compound & system & method & remark & energy of the initial state relative to the neutral site alone and a free H atom [eV] & energy of the transition state relative to the neutral site alone and a free H atom [eV] & energy of the final state relative to the neutral site alone and a free H atom [eV] \\
\hline
vacant O site near the amorphous SiO₂/monolayer MoS₂ interface & 8.0 Å into the amorphous SiO2 from interface 1, total charge 0, reaction: Si-Si + a free H atom → Si• + H-Si, or a bridge of H & LC-ωPBE & one path at one site in one model; may include a change elsewhere in the stack; not checked against measurements & 0.15 & 0.22 & -1.54 \\